DFT results

Compound  Space group  Case  Method  Remark  Result
elemental silicon  Ia-3  +1.8% [001]/[110] shear strain  LAK  -  strain energy per atom 1.423 meV per atom; shear stress component 1.390 GPa
Nb4Co3Ir  I4/mmm  -4.5% uniaxial strain along [110], other dimensions held  PET-MAD-S 1.6 (machine-learned potential)  -  strain energy per atom 21.91 meV per atom; stress along the uniaxial loading direction (positive for tension) -11.21 GPa
GePb2Si2C4Sn  P1  -1% uniaxial strain along [001]  OFR2  -  strain energy per atom 1.149 meV per atom; stress along the uniaxial loading direction (positive for tension) -2.065 GPa
rutile SnO2  P42/mnm  -1.5% uniaxial strain along [110]  r²SCAN  -  strain energy per atom 3.440 meV per atom; stress along the uniaxial loading direction (positive for tension) -5.687 GPa
cubic dicalcium stannide  -  ε_[001] = +2%, uniaxial  r²SCAN  -  strain energy per atom 2.762 meV per atom; stress along the uniaxial loading direction (positive for tension) 1.268 GPa
PtS2Cl2  C2/m  ε_[010] = +0.8%, uniaxial  vdW-DF-cx  -  strain energy per atom 0.420 meV per atom; stress along the uniaxial loading direction (positive for tension) 0.820 GPa
Mg2Al2Te4Se  P-3m1  ε_[1-100] = +1%, uniaxial  HSE06+D3  doubtful: the cell may not be fully relaxed  strain energy per atom 0.833 meV per atom; stress along the uniaxial loading direction (positive for tension) 0.587 GPa
pyrophyllite dehydroxylate (Al2Si4O11)  -  uniaxial ε_[010] = +1.5%, ε⊥ = 0  rVV10  -  strain energy per atom 1.760 meV per atom; stress along the uniaxial loading direction (positive for tension) 2.904 GPa
FeSi-type RuGe  -  uniaxial ε_[110] = +1%, ε⊥ = 0  SevenNet-0 (machine-learned potential)  -  strain energy per atom 0.712 meV per atom; stress along the uniaxial loading direction (positive for tension) 1.663 GPa
kesterite copper zinc tin sulphide  -  +2.4% (001) biaxial strain  GGA-PBEsol  -  strain energy per atom 5.752 meV per atom; average of the two in-plane principal stresses (tension taken as positive) 1.940 GPa
Ba2OTe  P4/nmm  +3% [001]/[100] shear strain  GGA-PBEsol  -  strain energy per atom 0.901 meV per atom; shear stress component 0.311 GPa
BaTeSe2  P4mm  +1% (001) biaxial strain  LAK  -  strain energy per atom 2.644 meV per atom; average of the two in-plane principal stresses (tension taken as positive) 1.267 GPa
AgHg2GaS4  I-42m  +2% (001) biaxial strain  GGA-PBEsol  -  strain energy per atom 2.914 meV per atom; average of the two in-plane principal stresses (tension taken as positive) 1.002 GPa
NaAgF2  P2_1/m  uniaxial ε_[100] = +2%, ε⊥ = 0  GGA-PBEsol  -  strain energy per atom 1.551 meV per atom; stress along the uniaxial loading direction (positive for tension) 1.781 GPa
Al3P2Sb  I-4m2  +1% biaxial strain in the (001) plane  PET-OMat-S (machine-learned potential)  -  strain energy per atom 1.451 meV per atom; average of the two in-plane principal stresses (tension taken as positive) 0.946 GPa
AlBAs2  P-4m2  -2% (100) biaxial strain  GGA-PBEsol  -  strain energy per atom 10.31 meV per atom; average of the two in-plane principal stresses (tension taken as positive) -4.657 GPa
CdCuOS  P4/nmm  -1.5% (100) biaxial strain  optB88-vdW  doubtful  strain energy per atom 1.197 meV per atom
double perovskite LiLa2NbO6  -  -1% (001) biaxial strain  GGA-PBEsol  -  strain energy per atom 1.323 meV per atom; average of the two in-plane principal stresses (tension taken as positive) -1.697 GPa
BiSbTe5  Cm  ε_[010] = -3%, uniaxial  r²SCAN+D3(BJ)  -  strain energy per atom 5.446 meV per atom; stress along the uniaxial loading direction (positive for tension) -1.576 GPa
fluorite-type platinum dialuminide  Fm-3m  ε_[111] = +1.2%, uniaxial  MEAM (force field)  -  strain energy per atom 1.758 meV per atom; stress along the uniaxial loading direction (positive for tension) 2.612 GPa
Cd4HgSeTe4  I-4  ε_[110] = -1.2%, uniaxial  PET-MAD-S 1.6 (machine-learned potential)  -  strain energy per atom 0.381 meV per atom; stress along the uniaxial loading direction (positive for tension) -0.321 GPa
BeZnTe2  Pmn2_1  ε_[001] = -2.4%, uniaxial  GGA-PBEsol  -  strain energy per atom 2.515 meV per atom; stress along the uniaxial loading direction (positive for tension) -1.320 GPa
Mg2Pb2SnS5  R3m  ε_[0001] = +1.2%, uniaxial  MACE-MPA-0 (machine-learned potential)  -  strain energy per atom 0.753 meV per atom; stress along the uniaxial loading direction (positive for tension) 0.889 GPa
Sb2Se2Te  R-3m  +3% [11-20]/[0001] shear strain  rVV10  -  strain energy per atom 2.323 meV per atom; shear stress component 0.814 GPa
silver orthothiophosphate  Pmn2_1  +0.5% (100) biaxial strain  PET-MAD-S 1.6 (machine-learned potential)  -  strain energy per atom 0.277 meV per atom; average of the two in-plane principal stresses (tension taken as positive) 0.410 GPa
magnesium metagermanate  P2_1/m  +3.6% (001) biaxial strain  SevenNet-0+D3(BJ) (machine-learned potential)  -  strain energy per atom 21.40 meV per atom; average of the two in-plane principal stresses (tension taken as positive) 7.758 GPa
CdZn3S3Te  Cm  uniaxial ε_[100] = +3%, ε⊥ = 0  r²SCAN  -  strain energy per atom 6.454 meV per atom; stress along the uniaxial loading direction (positive for tension) 2.934 GPa
zinc silicon nitride  R3m  -1% (10-10) biaxial strain  rev-vdW-DF2  -  strain energy per atom 2.384 meV per atom; average of the two in-plane principal stresses (tension taken as positive) -3.578 GPa
L12 Pd3Sn  Pm-3m  +2% biaxial strain in the (110) plane  GGA-PBEsol  -  strain energy per atom 10.33 meV per atom; average of the two in-plane principal stresses (tension taken as positive) 5.392 GPa
GeSi7  I-42m  +3% biaxial strain in the (001) plane, other dimensions held  r²SCAN  -  strain energy per atom 23.84 meV per atom; average of the two in-plane principal stresses (tension taken as positive) 5.891 GPa
Al3N2P  Imm2  -0.8% (001) biaxial strain  DFT-LDA  -  strain energy per atom 0.939 meV per atom; average of the two in-plane principal stresses (tension taken as positive) -1.566 GPa
SnFe3Ge2  P6/mmm  ε_[11-20] = -0.5%, uniaxial  SevenNet-l3i5 (machine-learned potential)  -  strain energy per atom 0.157 meV per atom; stress along the uniaxial loading direction (positive for tension) -0.674 GPa